GGA-PBEsol run on MgInAlO4 (11-20) [R3m], thickness t = 6.6 Å finished: ionization potential = 5.9 eV
GGA-PBE run on YVSi2 (0 1 0) [Pmc21], thickness t = 5.4 Å finished: surface energy = 1.4 J m-2
PBE0@PBE run on In4TeSe2S, sheet (remark: doubtful) finished: ionization potential = 6.7 eV
GGA-PBE run on InGaPSb [P3m1], (11-20) surface, 8.5 Å film finished: ionization potential = 4.8 eV
RPBE run on hafnium zirconate [P-4m2], Bi on the Zr site, 1-in-4 replacement finished: calculated largest energy gap near the Fermi level = 3.291 eV, calculated electronic gap between occupied and empty levels = 0.211 eV
GGA-PBEsol run on InGaAl2P4 [R3m], (11-20) surface, 5.9 Å film finished: E_vac − E_CBM = 5.0 eV
PBE+D3(BJ) run on Al2CTe (11-20) [R3m], thickness t = 5.4 Å finished: ionization potential = 4.3 eV
GGA-PBEsol run on beta-cobalt metal, neutral N interstitial, cell size N_atoms = 27 finished: maximum host-atom displacement = 0.083 Å
WC run on TaNb2Al9 [Immm], (001) surface, 17.2 Å film finished: calculated energy gap = 0.0 eV
BLYP run on TiGeSi2N4O2 [P1] (remark: doubtful: it includes the strain energy of another functional's geometry) finished: formation energy from the elements = -1.4 eV atom⁻¹
PBE+SOC run on LaY2 [P-6m2] finished: density of states within about 0.4 eV of the Fermi energy = 1.682 states/eV per atom
PBE+D3(BJ) run on HfZrSnSe6 [P3m1], As on the Se site (site 6 of 6), 1-in-24 replacement finished: substitutional energy = 2.0 eV
revPBE run on Nb2VTiN4 [P-3m1], neutral V vacancy, 32-atom cell finished: density of states within about 0.4 eV of the Fermi energy = 0.472 states/eV per atom, DOS spin polarization near EF = 16.71 %, net μ_spin per cell = 3.92 Bohr magnetons, max. atomic spin moment ms = 1.047 Bohr magnetons
GGA-PBE run on Sn2S3Se [Imm2], P on the Se site, 1-in-4 replacement finished: a-axis lattice constant = 7.333 Å, unit cell dimension b = 7.658 Å, unit cell dimension c = 10.75 Å, doped-site bond distance d_avg, averaged over the 3 nearest neighbours = 2.622 Å, relative change in volume per atom = -0.861 %
GGA-PBEsol run on Cs2AuCuO2 (0 1 0) [C2/m], thickness t = 8.7 Å finished: surface energy = 0.2 J m-2
vdW-DF-C09 run on CdZn5S5Se [P3m1] finished: calculated largest energy gap near the Fermi level = 1.275 eV, calculated electronic gap between occupied and empty levels = 1.275 eV